Computed values

r2SCAN predicts that Sr2CoAuN (P4/mmm) has an E_form of -0.63 eV/atom.

PBEsol predicts that monoclinic Bi5S12Ti2 (C2/m, no. 12) has an elastic Debye temperature θ_D of 210.1 K.

HSE06 gives tetragonal Al3IrLa (I4mm, no. 107) (using the LaIrGa3 cell parameters) an average DOS within approximately ±0.2 eV of the Fermi level of 0.528 states/eV per atom.

HSE06 gives trigonal Br3K2Rb (P-3m1, no. 164) (using the RbK2I3 cell parameters) a mean NN distance of 3.610 Å and a mean Br-site bond distance (CN = 6) of 3.624 Å.

HSE06 predicts that trigonal Cd3SeTe5Zn3 (P3m1, no. 156) (at a pressure of 1 GPa) has a computed electronic band gap of 1.20 eV.

r2SCAN+rVV10 predicts that BaAuSn (P63/mmc) has an average DOS within approximately ±0.2 eV of the Fermi level of 0.953 states/eV per atom.

HSE06 gives tetragonal AuCuIn4 (P4/mmm, no. 123) (under biaxial strain of +0.5% in the (110) plane) (remark: without LO-TO splitting) a highest phonon wavenumber at q = 0 (without LO–TO splitting) of 159 1/cm.

PBEsol predicts that monoclinic Cd5S3Se2TeZn (Cm, no. 8) has a G_H of 16.57 GPa, an isotropic Young's modulus in the Voigt–Reuss–Hill (VRH) scheme of 45.13 GPa, a highest zone-center phonon frequency of the computed cell of 293.1 1/cm, a ΔE_mix vs. Cm Cd5ZnS4Se2 and Cm Cd5ZnTe4Se2 of 22.54 meV atom⁻¹, a Poisson's ratio ν_H in the Hill approximation of 0.362 and a longitudinal acoustic velocity (polycrystalline average) of 3.791 km/s.